Simulation summary

C on Si's site with added H near the interface of nitrided SiO2 on the polar faces of 4H-SiC, interface 1 of nitrided SiO₂ on Si-face 4H-SiC (0001), 0.7 Å into the 4H-SiC by r2SCAN meta-GGA (remark: one site in one model; shallow levels aren't counted; the passivant doesn't stay bonded at the defect) => stable charge with the Fermi level at the VBM of 4H-SiC 1 e, stable charge with the Fermi level at the CBM of 4H-SiC -1 e